PBEsol run on ZrOsSi (P-62m) finished: stiffness matrix element C33 = 299.8 GPa, stiffness matrix element C44 = 136.7 GPa, Hill-averaged Poisson ratio = 0.277, aggregate compressional wave velocity V_P = 5.939 km/s, transverse elastic wave velocity in the polycrystal = 3.298 km/s, θ_D from elastic constants = 437.0 K
HISS run on LaCuO2 (P63/mmc) finished: stiffness matrix element C33 = 218.4 GPa, stiffness matrix element C44 = 12.85 GPa, Hill-averaged Poisson ratio = 0.374
PBEsol run on MoSi₅Ge₆ (P3m1) finished: stiffness matrix element C33 = 180.8 GPa, stiffness matrix element C44 = 32.53 GPa, Hill-averaged Poisson ratio = 0.289, aggregate compressional wave velocity V_P = 5.598 km/s, transverse elastic wave velocity in the polycrystal = 3.050 km/s, θ_D from elastic constants = 365.1 K
PBEsol run on HfTa₃CN₃ (P3m1) finished: stiffness matrix element C33 = 615.9 GPa, stiffness matrix element C44 = 148.2 GPa, Hill-averaged Poisson ratio = 0.269, aggregate compressional wave velocity V_P = 6.203 km/s, transverse elastic wave velocity in the polycrystal = 3.490 km/s, θ_D from elastic constants = 523.5 K
PBEsol run on KSbTe₂ (R-3m) finished: stiffness matrix element C33 = 44.61 GPa, stiffness matrix element C44 = 18.78 GPa, Hill-averaged Poisson ratio = 0.261, aggregate compressional wave velocity V_P = 3.182 km/s, transverse elastic wave velocity in the polycrystal = 1.811 km/s, θ_D from elastic constants = 183.8 K
PBEsol run on Ti₂HfNbC₄ (P4mm) finished: stiffness matrix element C33 = 599.9 GPa, stiffness matrix element C44 = 181.8 GPa, Hill-averaged Poisson ratio = 0.203, aggregate compressional wave velocity V_P = 8.252 km/s, transverse elastic wave velocity in the polycrystal = 5.040 km/s, θ_D from elastic constants = 749.3 K
PBEsol run on AgCu (P4/nmm) finished: stiffness matrix element C33 = 150.7 GPa, stiffness matrix element C44 = 66.06 GPa, Hill-averaged Poisson ratio = 0.362, aggregate compressional wave velocity V_P = 4.349 km/s, transverse elastic wave velocity in the polycrystal = 2.024 km/s, θ_D from elastic constants = 281.2 K
r²SCAN run on Mg₂YSnN (P4/mmm) finished: stiffness matrix element C33 = 208.3 GPa, stiffness matrix element C44 = 74.72 GPa, Hill-averaged Poisson ratio = 0.189, aggregate compressional wave velocity V_P = 6.118 km/s, transverse elastic wave velocity in the polycrystal = 3.787 km/s, θ_D from elastic constants = 470.2 K